r2SCAN run on ZnCrSnSe4 (space group Imma) finished: elastic tensor component C11 = 99.6 GPa, elastic tensor component C12 = 33.0 GPa, elastic tensor component C13 = 51.1 GPa, elastic tensor component C22 = 107 GPa, elastic tensor component C23 = 57.6 GPa, elastic tensor component C33 = 92.9 GPa
r2SCAN run on MgIr2Sn (space group P4/mmm) finished: mean net atomic charge of Mg from Bader analysis = 1.63 e, mean net atomic charge of Ir from Bader analysis = -1.33 e, mean net atomic charge of Sn from Bader analysis = 1.02 e
r2SCAN+rVV10 run on RbAg7Br12 (space group Im-3) finished: unscreened plasma frequency = 1.88 eV, rms electron group velocity at E_F = 2.08 ×10⁵ m/s, electrical resistivity times electron MFP = 31.4 ×10⁻¹⁶ Ω m², current spin polarisation P = -23 %
r2SCAN run on Rb2Ga2O(PO4)2 (space group P-1) finished: magnitude of the Ga quadrupole coupling constant = 24.0 MHz, highest zero-field quadrupole resonance frequency of the Ga nuclei = 12.2 MHz, electric field gradient V_zz at P = -4.47 ×10²¹ V/m², EFG asymmetry (P) = 0.13
r2SCAN run on AgGaAl5 (space group P4/mmm) finished: mean atomic volume = 18 Å3/atom
r2SCAN run on Gd5Pt3 (space group P63/mcm), 155Gd Mössbauer spectrum finished: average isomer shift relative to the SmPd3 source = 0.08 mm/s
r2SCAN run on Mg2IrCu (space group P4/mmm) (remark: elastically unstable) finished: elastic tensor component C11 = 218 GPa, elastic tensor component C12 = 34.5 GPa, elastic tensor component C13 = 90.3 GPa, elastic tensor component C33 = 185 GPa, elastic tensor component C44 = 88.5 GPa, elastic tensor component C66 = -2.7 GPa
r2SCAN run on YMg6Ni6 (space group Immm) finished: 400–700 nm absorption cross section per volume of a sphere in water in the small-particle limit = 19 μm²/μm³, 700–1350 nm absorption cross section per volume of a sphere in water in the small-particle limit = 4.7 μm²/μm³